DFT results

compound & symmetry & case & functional & remark & result \\
\hline
BaSr$_{2}$Sc$_{2}$O$_{6}$(101) slab & I4/mmm, tetragonal & thickness t = 12.0 Å & HSEsol & doubtful: it includes the strain energy of another functional's geometry & E$_{surf}$ 0.75 J m-2 \\
YAgSSe & P21 & - & PET-MAD-S 1.6 (machine-learned potential) & - & G$_{VRH}$ 29.79 GPa; modulus of elasticity (Hill average) 77.05 GPa; Poisson's ratio (Voigt–Reuss–Hill average) 0.293; polycrystalline longitudinal elastic wave velocity v$_{l}$ 4.302 km s⁻¹; transverse sound velocity v$_{t}$ of the polycrystalline aggregate 2.326 km s⁻¹; Θ$_{D}$ (elastic) 270.9 K \\